Computed values

When Ru substituting for Ni at the Σ9 (221)[1-10] symmetric tilt grain boundary in CsCl-type NiAl (4.06 solute atoms per nm²) is calculated with PBEsol + Landauer transport (remark: the same calculation in r2SCAN missed its lab check on pure metals' clean boundaries; a lower structure may exist; the solute hardly binds there; the solute's site lies off the boundary plane; may not be converged), the additional specific resistance due to the solute is 0.030 fΩ m², the RA is 1.10 fΩ m², the average reflection probability R is 53.9 % and the area-normalised Landauer conductance, G/A is 0.4914 ×10¹⁵ S/m².

When the Ru-decorated Σ5 (310)[001] symmetric tilt grain boundary in bcc W (occupying W lattice sites, 1.26 solutes per nm²) is calculated with r2SCAN + Landauer transport (remark: this method missed its lab check on pure metals' clean boundaries; may not be converged), the additional specific resistance due to the solute is 0 fΩ m², the RA is 1.13 fΩ m², the average reflection probability R is 49.6 % and the area-normalised Landauer conductance, G/A is 0.4385 ×10¹⁵ S/m².

We ran PBEsol + SOC + Landauer transport on the fcc Ir Σ11 (113)[11̄0] symmetric tilt GB with H at the boundary (interstitial, 1.17 solute atoms/nm²) (remark: the same calculation in r2SCAN missed its lab check on pure metals' clean boundaries; may not be converged) and found that its additional specific resistance due to the solute is 0.006 fΩ m², its RA is 0.334 fΩ m², its average reflection probability R is 39.3 % and its area-normalised Landauer conductance, G/A is 1.176 ×10¹⁵ S/m².

When the F-decorated Σ3(112)/[11̄0] STGB in fcc-Cu (occupying Cu lattice sites, 1.6 solutes per nm²) is calculated with r2SCAN + Landauer transport (remark: this method missed its lab check on pure metals' clean boundaries; may not be converged), the additional specific resistance due to the solute is 0.154 fΩ m², the RA is 0.259 fΩ m², the average reflection probability R is 22.6 % and the area-normalised Landauer conductance, G/A is 0.8721 ×10¹⁵ S/m².

When Ni solute at the (101̄3)[12̄10] STGB in hcp Ru (occupying Ru lattice sites, 1.5 solutes per nm²) is calculated with r2SCAN + Landauer transport (remark: this method missed its lab check on pure metals' clean boundaries; may not be converged), the additional specific resistance due to the solute is 0.027 fΩ m², the RA is 0.345 fΩ m², the average reflection probability R is 37.8 % and the area-normalised Landauer conductance, G/A is 1.096 ×10¹⁵ S/m².